{"formula": "bare Cu(111)", "case": "reaction AlEt3 → C6H14Al* + H* (by C-H scission; AlEt3 = triethylaluminium), 0.88 nm² cell", "xc": "optB88-vdW//r2SCAN+rVV10", "remark": "r2SCAN+rVV10 missed its lab check on barriers; crowded by its periodic images", "activation barrier (from the adsorbed state) [eV]": 0.93, "transition-state energy (relative to the separated reactants) [eV]": -0.17}
{"formula": "BCl3 adsorbed at the bare (-111) face of monoclinic ZrO2", "case": "molecularly adsorbed at 0.75 per nm²", "xc": "RPA+rSE@PBEsol//r2SCAN+rVV10", "remark": "not checked against measurements", "adsorption energy (negative if bound) [eV]": -2.73}
{"formula": "reconstructed fluorinated rutile TiO2(110) surface with terminal and bridging F, after adsorption of 0.9 HF/nm²", "case": "1.15 nm^2 surface supercell", "xc": "HSE06//r2SCAN+rVV10", "remark": "sensitive to the slab's thickness", "shift of the vacuum level from the unmodified surface (against the potential deep in the slab) [eV]": -0.05}
{"formula": "dissociation of gas-phase WHF3⁺ into WF3⁺ and H", "xc": "ωB97M-V//ωB97X-D3(BJ)", "remark": "not checked against measurements; a ground state's spin is unsure; spin-contaminated", "dissociation energy at 0 K [eV]": 2.61}
{"formula": "Al1 N1", "case": "Al-on-N antisite defect (AlN), charge +1, spin 3/2, about C3v symmetry, nucleus: Al with 4 Al at 2.37 to 2.39 Å, part of the defect and with the most spin", "xc": "r2SCAN on HSE06 geometries", "quadrupole coupling eQVzz/h of ²⁷Al [MHz]": -4.17, "net spin on the atom (in its Voronoi cell) [electrons]": 1.179}
{"formula": "antipolar orthorhombic (Pbca) Hf0.5Zr0.5O2 with Ce on 6.25% of the cation sites", "case": "clamped to the polar phase's (001) plane at 0% biaxial strain, in its own lowest orientation, one quasi-random Hf15Zr15Ce2O64 cell", "xc": "DFT-r2SCAN", "remark": "not checked against measurements", "calculated band gap (counting any defect levels) [eV]": 2.5}
{"formula": "I-covered RuAl(100) surface with Al termination (atomic I adlayer)", "case": "cell cross-section 1.07 nm^2", "xc": "rev-vdW-DF2", "remark": "not checked against measurements", "mean formation energy per adsorbate (0.9 per nm², against I2(g)) [eV]": -1.99, "mean formation energy per adsorbate (1.9 per nm², against I2(g)) [eV]": -1.97, "mean formation energy per adsorbate (2.8 per nm², against I2(g)) [eV]": -1.96, "mean formation energy per adsorbate (3.7 per nm², against I2(g)) [eV]": -1.95, "mean formation energy per adsorbate (4.7 per nm², against I2(g)) [eV]": -1.89, "mean formation energy per adsorbate (5.6 per nm², against I2(g)) [eV]": -1.83}
{"formula": "gaseous Hf(NMe2)3(OH)", "case": "name: tris(dimethylamido)(hydroxo)hafnium", "xc": "PBE0-D3(BJ)//ωB97X-D3(BJ)", "remark": "not checked against measurements", "vertical ionization energy [eV]": 7.38, "adiabatic ionization energy [eV]": 6.86}
{"formula": "Mg in place of one Si atom 5.1 Å below the Si-terminated PtSi(011) surface", "case": "axes b < a < c", "xc": "BEEF-vdW on rescaled rev-vdW-DF2 geometries", "remark": "the same calculation in rev-vdW-DF2 missed its lab check on pure metals", "substitution energy (Mg taken from solid Mg, Si returned to solid Si) [eV]": -0.48}
{"formula": "amorphous In-Ga-Zn oxide (In:Ga:Zn = 1:1:2)", "case": "Ga atom (bonded to 4 O at 1.79 to 1.87 Å), defect-free, quenched sample 1", "xc": "HSE06 on r2SCAN geometries", "remark": "such values missed their lab check; a learned potential made the glass", "quadrupole coupling C_Q of ⁷¹Ga [MHz]": 16.3}
{"formula": "Ca3Ti2O7 member of the Ruddlesden-Popper homologous series", "case": "(001) film at -2% biaxial strain, space group Cmc21, the ideal Ruddlesden-Popper cell's axes a ≤ b, single domain at 0 K and fixed strain", "xc": "DFT-PBEsol", "remark": "the same calculation in r2SCAN+rVV10 missed its lab check; the cell is polar, so this may be a frozen ferroelectric's response", "permittivity between fields of ±1 MV/cm (normal to the film)": 30.7, "polarization induced by 1 MV/cm (normal to the film) [μC/cm²]": 2.63, "energy density stored at 1 MV/cm (normal to the film) [J/cm³]": 1.31}
{"formula": "MgO", "sg": "Fm-3m", "case": "Y on Mg's site, in its lowest form at each charge", "xc": "DFT-r2SCAN", "remark": "not checked against measurements", "isotropic principal value of the elastic dipole (positive if it expands the crystal) (charge +1, Fermi level at the valence band top) [eV]": 13.5}
{"formula": "gas-phase dissociative ionization e⁻ + CF3CH=CHCF3 → CF3CHCH⁺ + CF3 + 2 e⁻", "case": "parent molecule: (E)-1,1,1,4,4,4-hexafluoro-2-butene", "xc": "PBE0-D3(BJ)//ωB97X-D3(BJ)", "thermochemical threshold energy at 0 K [eV]": 13.80}
{"formula": "pentane-2,4-dionate on the Ni(111) surface", "case": "0.85 nm² cell, acac: acetylacetonate", "xc": "r2SCAN+rVV10//rev-vdW-DF2", "remark": "not checked against measurements", "mean formation energy per adsorbate (1.2 per nm², against CH4(g), H2O(g) and H2(g)) [eV]": 4.37, "mean formation energy per adsorbate (2.4 per nm², against CH4(g), H2O(g) and H2(g)) [eV]": 4.57, "mean formation energy per adsorbate (3.5 per nm², against CH4(g), H2O(g) and H2(g)) [eV]": 4.86, "mean formation energy per adsorbate (4.7 per nm², against CH4(g), H2O(g) and H2(g)) [eV]": 5.45}
{"formula": "LaF3 (0001) surface", "case": "reaction LaI2* + F* + HI(g) → LaI3* + HF(g) at a top La atom (originally bonded to 9 F), 1.33 nm^2 surface supercell", "xc": "ωB97M-V//r2SCAN+rVV10", "remark": "not checked against measurements", "reaction energy of the ligand's uptake [eV]": -0.16}
{"formula": "Al2O3", "case": "recoiling Al atom, corundum structure, bonded to 6 O, 190-atom cell at 0 K, kicked about 3° off the line of one of its bonds, away from that neighbour, 14° from pointing at a bonded neighbour, 61° from the c axis, on a line that passes 0.5 Å from the O atom 1.9 Å ahead", "xc": "r2SCAN molecular dynamics", "remark": "not checked against measurements", "energy stored in the relaxed damage (after a recoil of 29.7 eV) [eV]": 11.45}
{"formula": "ZrN", "sg": "Fm-3m", "case": "H migration by the interstitial mechanism, at the highest saddle for diffusion in three dimensions, H next to 2 Zr and 2 N", "xc": "DFT-r2SCAN", "vibrational energy ħω of H in the fixed host (lower of two modes across the path) [meV]": 123, "vibrational energy ħω of H in the fixed host (higher of two modes across the path) [meV]": 332}
{"formula": "ThCr2Si2-type YIr2Si2", "case": "r2SCAN-relaxed structure", "xc": "HSE06 + Boltzmann transport with a constant mean free path", "remark": "the same calculation in r2SCAN missed its lab check", "apparent carrier density from the size of the mean Hall coefficient at 295 K [×10²² cm⁻³]": 2.13, "Hall mobility at 295 K per nm of mean free path [cm²/(V s)]": 1.63}
{"formula": "one Pb atom on free-standing pristine monolayer 1T-HfS2", "xc": "RPBE on r2SCAN+rVV10 geometries", "remark": "the same calculation in r2SCAN+rVV10 missed its lab check; may not be converged", "energy relative to the free atom (at the transition state for passing through) [eV]": 3.30}
{"formula": "reaction H2O* + O* → 2 OH* on Ni-terminated δ-Ni2Si(100) (axes b < a < c)", "xc": "rev-vdW-DF2", "remark": "this method missed its lab check", "activation barrier from the separately adsorbed reactants [eV]": 0.33}
{"formula": "BPSG with an atomic ratio B:P:Si = 3:2:14 (modeled as Si28B6P4O75)", "case": "reaction B-O + NH3 → B-NH2 + H-O of one molecule with one B-O bond, for cleavage of one 1.36 Å bond chosen for its low final-state energy, with attack on B bound to 3 O and the leaving O bridging 1 B and 1 Si at 149°", "xc": "PBE0-D3(BJ) on r2SCAN+rVV10 geometries", "remark": "not checked against measurements; the glass is a bond-switching model", "energy of the molecule beside the bond before it reacts (relative to the free gas and the empty glass) [eV]": -0.89}
{"formula": "4H-SiC", "sg": "P6_3mc, No. 186", "case": "complex formed by B substituting for C and F in an interstitial position (B_{C}–F_{i}), 4H polytype, charge +1, spin 1/2, on the quasi-cubic site of C, about Cs symmetry, nucleus: Si with 3 C at 1.84 to 1.87 Å and 1 B at 2.08 Å, 2.08 Å from the atom with the most spin", "xc": "r2SCAN on HSE06 geometries", "net spin on the atom (in its Voronoi cell) [electrons]": 0.136}
{"formula": "H⁻ + V(O)H⁺ ion-pair channel of gas-phase V(O)H2 under electron impact", "xc": "B2GP-PLYP-D3(BJ)//ωB97X-D3(BJ)", "remark": "not checked against measurements", "thermochemical threshold energy at 0 K [eV]": 9.91}
{"formula": "NH2⁻ + Rh(OAc)2 fragmentation channel in DEA to gaseous Rh(NH2)(OAc)2", "xc": "r2SCAN-D4//ωB97X-D3(BJ)", "remark": "not checked against measurements", "thermochemical threshold energy at 0 K [eV]": 1.54}
{"formula": "TiSi2(131) surface step SiBr3Cl(ad) → SiBr2Cl(ad) + Br(ad) (Strukturbericht C54, Si/Ti-terminated, cell edges a < b < c)", "xc": "harmonic transition-state theory on r2SCAN+rVV10//rev-vdW-DF2", "remark": "the same calculation in rev-vdW-DF2 missed its lab check on barriers; it probably has a faster way to split; no saddle, as the path falls straight to the products; a reactant or product has no intact minimum", "log10 of the backward rate constant in s⁻¹ (300 °C, per site at unit coverages)": -11.1}
{"formula": "amorphous InGaZnO4 of low density (5.53 g/cm³)", "case": "O atom (bonded to 1 In, 1 Ga and 1 Zn; 3.48 Å from the defect) at interstitial H (charge -1; as a hydroxyl; nearest metals Ga at 2.4 Å, Zn at 2.5 Å, Zn at 2.5 Å, Zn at 2.9 Å and Ga at 3.1 Å)", "xc": "DFT-r2SCAN", "remark": "not checked against measurements; a learned potential made the glass; it may ionize in a larger cell; metals trap two of the electrons, and in HSE06 such forms are almost never as stable as charge +1; includes a lasting rearrangement of the glass; without the cell's charged background, about 0.2 eV higher per unit of positive charge; with the core hole its sign may differ", "initial-state O 1s binding-energy shift (relative to its element's mean in the defect-free film) [eV]": -0.45, "initial-state O 1s binding-energy shift (relative to the same atom without the defect) [eV]": -0.19}
{"formula": "amorphous Si3N4 with surface densities of 4.3 NH2 and 4.3 NH per nm²", "case": "reaction [C5H7O2]* + Hf(MeCp)2Me(OMe) → Me* + [C5H7O2]Hf(MeCp)2(OMe) (Hf(MeCp)2Me(OMe) = methoxo(methyl)bis(methylcyclopentadienyl)hafnium) at a full inhibitor layer of acetylacetone (enol) (bound by Hacac + NH2* → C5H7O2* + NH3; 3.4 per nm²), simulation cell cross-section 1.16 nm²", "xc": "optB88-vdW//r2SCAN+rVV10", "remark": "not checked against measurements; from a constrained structure, not a true saddle; its edge-sharing tetrahedra may be unusually reactive; one patch of a glass that a learned potential made; the slab has a lower form", "transition-state energy (relative to the separated reactants) [eV]": 4.91, "activation barrier (from the adsorbed state) [eV]": 5.92}
{"formula": "C", "sg": "Fd-3m", "case": "under a constant hydrostatic tension of 2 GPa, in shear on (111) along [11-2], other stresses relaxed, stress and strain counted from the hydrostatic state", "xc": "DFT-PBEsol", "true shear stress (at 21% shear strain) [GPa]": 78.4, "true shear stress (at 24.5% shear strain) [GPa]": 84.5, "true shear stress (at 28% shear strain) [GPa]": 88.8, "true shear stress (at 31.5% shear strain) [GPa]": 91.8, "true shear stress (at 33.2% shear strain) [GPa]": 90.8, "true shear stress (at 34.1% shear strain) [GPa]": 88.1}
{"formula": "antipolar orthorhombic (Pbca) HfO2 with Gd on 3.12% of the cation sites and F on 1.56% of the anion sites", "case": "stress-free, one quasi-random Hf31GdO63F cell", "xc": "r2SCAN+rVV10", "effective coordination number of F": 3.0, "mean bond length of F [Å]": 2.206}
{"formula": "amorphous indium gallium zinc oxide with an atomic ratio of In:Ga:Zn = 4:1:1", "case": "O atom (bonded to 4 In at 2.08 to 2.52 Å), non-defective cell, melt-quench realization 2", "xc": "HSE06 on r2SCAN geometries", "remark": "such values missed their lab check; a learned potential made the glass", "quadrupole coupling C_Q of ¹⁷O [MHz]": 3.26}
{"formula": "sinoite (Si2N2O)", "case": "complex formed by C substituting for N and a N monovacancy (CN–VN), charge -1, spin 1/2, about C1 symmetry, nucleus: Si with 1 O at 1.62 Å and 3 N at 1.70 to 1.72 Å, 2.95 Å from the atom with the most spin", "xc": "PBEsol on HSE06 geometries", "remark": "the isotropic part lacks core polarization", "isotropic ²⁹Si hyperfine coupling a [MHz]": -34.9, "axial ²⁹Si hyperfine coupling b (A∥ = a + 2b) [MHz]": -2.28}
{"formula": "anatase TiO2 supercell of 8 formula units with 1 Ti replaced by Al and 1 H added interstitially", "case": "lowest in energy of the arrangements tried, cell shape and volume relaxed, space group P1", "xc": "r2SCAN+rVV10", "remark": "not checked against measurements", "mean bond length of Ti [Å]": 1.942, "effective coordination number of Ti": 5.8, "mean bond length of Al [Å]": 1.899, "effective coordination number of Al": 6, "mean bond length of H [Å]": 0.976, "effective coordination number of H": 1}